Calculated properties

According to HSE06 hybrid DFT, the neutral F$_{\mathrm{i}}$ defect in LuCu$_2$O$_4$ in I4$_1$/a (simulation box of 28 atoms) has an electronic density of states near the Fermi level (within about 0.4 eV) of 0.084 states/eV per atom, a spin polarization around the Fermi energy of 100 %, a total spin magnetic moment of the cell of 3 μ_B and a maximum atom-resolved spin moment of 0.588 μ_B. At the HSE06 hybrid DFT level, Ag substituting for Pd in PdNiCuSn in Pmmm (25% Ag) shows an electronic density of states near the Fermi level (within about 0.4 eV) of 0.334 states/eV per atom. At the GGA-PBEsol level, the neutral V$_{\mathrm{Ga}}$ defect in Ti$_3$Ga in Pm$\bar{3}$n (simulation box of 32 atoms) shows an electronic density of states near the Fermi level (within about 0.4 eV) of 1.319 states/eV per atom. According to r2SCAN meta-GGA, the Cd$_{\mathrm{Hf}}$ defect (14-fold site) in Hf$_3$AlN in Cmcm (1 of 18 replaced) has an electronic density of states near the Fermi level (within about 0.4 eV) of 0.476 states/eV per atom. According to r2SCAN meta-GGA, Ga$_3$AlNAs$_3$ in Pmm2 has an electronic density of states near the Fermi level (within about 0.4 eV) of 0.026 states/eV per atom. According to GGA-PBEsol, MgCo$_6$Zn$_6$ in C2/m has an electronic density of states near the Fermi level (within about 0.4 eV) of 0.809 states/eV per atom, a spin polarization around the Fermi energy of -54.05 % and a maximum atom-resolved spin moment of 1.381 μ_B. At the v2-sregTM level, the Se$_{\mathrm{Te}}$ defect in Y$_4$C$_2$Te in P2$_1$/m (1 of 4 replaced) shows an electronic density of states near the Fermi level (within about 0.4 eV) of 0.510 states/eV per atom. At the GGA-PBEsol level, vanadium at the Hf position in HfPtZn in P$\bar{6}$2m (V doping level: 11.1%) shows an electronic density of states near the Fermi level (within about 0.4 eV) of 0.587 states/eV per atom, a spin polarization around the Fermi energy of 1.66 %, a total spin magnetic moment of the cell of 1.824 μ_B and a maximum atom-resolved spin moment of 1.556 μ_B. According to HISS, CoAu$_2$Cu$_3$Sn$_6$ in P3m1 has an electronic density of states near the Fermi level (within about 0.4 eV) of 0.332 states/eV per atom. According to TM, the Au$_{\mathrm{Ga}}$ defect in NaCl-type gallium(II) telluride (1 of 16 replaced) has an electronic density of states near the Fermi level (within about 0.4 eV) of 0.377 states/eV per atom. According to r2SCAN+SOC, the neutral V$_{\mathrm{Hf}}$ defect in Hf$_2$AlN in R$\bar{3}$m (simulation box of 28 atoms) has an electronic density of states near the Fermi level (within about 0.4 eV) of 0.307 states/eV per atom. At the DFT-LDA level, the neutral Al$_{\mathrm{Zr}}$ defect in Sc$_2$ZrAl$_6$ in P6/mmm (simulation box of 54 atoms) shows an electronic density of states near the Fermi level (within about 0.4 eV) of 0.374 states/eV per atom. According to vdW-DF3-opt2, Sr$_2$Pt$_3$Al$_4$Ge in P$\bar{4}$m2 has an electronic density of states near the Fermi level (within about 0.4 eV) of 0.493 states/eV per atom. At the AM05 level, Hf$_5$Fe$_2$Au in I4/mcm shows an electronic density of states near the Fermi level (within about 0.4 eV) of 0.872 states/eV per atom. At the HSE06 hybrid DFT level, the Pt$_{\mathrm{Pd}}$ defect in SrCa$_2$Pd$_2$ in P4/mbm (1 of 12 replaced) shows an electronic density of states near the Fermi level (within about 0.4 eV) of 0.370 states/eV per atom. According to vdW-DF2, IrAl$_3$ in P6$_3$/mmc has an electronic density of states near the Fermi level (within about 0.4 eV) of 0.209 states/eV per atom. According to BEEF-vdW, Cu substituting for Mn in MnGa4 in R-3m (1 in 6) has an electronic density of states near the Fermi level (within about 0.4 eV) of 0.429 states/eV per atom, a spin polarization around the Fermi energy of 10.33 %, a total spin magnetic moment of the cell of 3.154 μ_B and a maximum atom-resolved spin moment of 1.381 μ_B. At the GGA-PBEsol level, the Bi$_{\mathrm{Si}}$ defect in Y$_2$Pd$_5$Si$_2$ in P4/mmm (1 of 8 replaced) shows an electronic density of states near the Fermi level (within about 0.4 eV) of 0.345 states/eV per atom. According to HSE06 hybrid DFT, LaRhPdGa$_2$ in P4/nmm has an electronic density of states near the Fermi level (within about 0.4 eV) of 0.416 states/eV per atom. According to GAM, the Pb$_{\mathrm{In}}$ defect in AuIn in P6$_3$/mmc (1 of 16 replaced) has an electronic density of states near the Fermi level (within about 0.4 eV) of 0.380 states/eV per atom. At the HISS+SOC level, Sc4CBiPb in Cmcm shows an electronic density of states near the Fermi level (within about 0.4 eV) of 0.528 states/eV per atom. According to r2SCAN meta-GGA, Y3Ir2Ga9 in C2/m has an electronic density of states near the Fermi level (within about 0.4 eV) of 0.240 states/eV per atom. According to HSE06 hybrid DFT, Co$_6$ZrSi$_4$ in P$\bar{6}$m2 has an electronic density of states near the Fermi level (within about 0.4 eV) of 0.286 states/eV per atom. At the LAK level, Zr4GaB in P4/mcc shows an electronic density of states near the Fermi level (within about 0.4 eV) of 0.955 states/eV per atom. At the HSE06 hybrid DFT level, the Ni$_{\mathrm{Zn}}$ defect (site 3 of 3) in MgLa$_2$Zn$_4$Si$_3$ in P$\bar{4}$m2 (Ni doping level: 25%) shows an electronic density of states near the Fermi level (within about 0.4 eV) of 0.281 states/eV per atom. At the HSE06 hybrid DFT level, Ir$_3$PtNi$_4$Si$_8$ in Pm shows an electronic density of states near the Fermi level (within about 0.4 eV) of 0.174 states/eV per atom. At the HSE06 hybrid DFT level, Zr substituting for La in La3Ru2 in R-3c (1 in 18) shows an electronic density of states near the Fermi level (within about 0.4 eV) of 0.416 states/eV per atom. According to r2SCAN+SOC, HfZrSbAs in P6$_3$mc has an electronic density of states near the Fermi level (within about 0.4 eV) of 0.293 states/eV per atom. According to HSE06 hybrid DFT, a neutral Cu vacancy (next to 12 Cu) in AgCu3 in P4/mmm (32-atom cell) has an electronic density of states near the Fermi level (within about 0.4 eV) of 0.234 states/eV per atom. According to GGA-PBEsol, Nb$_4$Mo$_5$ in P$\bar{3}$m1 has an electronic density of states near the Fermi level (within about 0.4 eV) of 0.557 states/eV per atom. According to HISS, TiWPt$_2$Si$_4$ in P4/mmm has an electronic density of states near the Fermi level (within about 0.4 eV) of 0.340 states/eV per atom. According to HSE06 hybrid DFT, the neutral V$_{\mathrm{Hf}}$ defect in HfTaAl$_4$ in F$\bar{4}$3m (simulation box of 48 atoms) has an electronic density of states near the Fermi level (within about 0.4 eV) of 0.307 states/eV per atom.